Computed values

* AuInSn2 (space group R3m), (11-20) surface, 4.3 Å film: DFT-PBEsol WF 4.3 eV
* LiPdH (space group No. 123), (110) surface, 3.9 Å slab: DFT-PBEsol surface energy γ 1.1 J/m2
* Ce3UB3C5 (space group No. 25): DFT-PBEsol E_form -0.3 eV per atom
* SnGe2 (space group Imma), (110) surface, 4.0 Å film, hydrogen-capped: DFT-HSE06 (remark: doubtful: it includes the strain energy of another functional's geometry) γ (relative to bulk and molecular H2) 0.345 J/m2